Calculated properties

Co₈Nb₂TaW (space group R3m), no spin | DFT-PBE | calculated band gap: 0.0 eV
Bi₃GeInSe₇ (space group P3m1) | DFT-HSE06 | calculated band gap: 1.0 eV
CuPt-ordered InGaSb2 (space group R3m), +1.2% biaxial strain in the (0001) plane | TPSS (remark: doubtful: so small a gap may close between the k-points) | calculated band gap: 0.0 eV; vs experimental value: unstrained Ga0.5In0.5Sb (alloy, F-43m): band gap 0.34 eV
TaVO4 (space group Cmmm) | revPBE | calculated band gap: 0.0 eV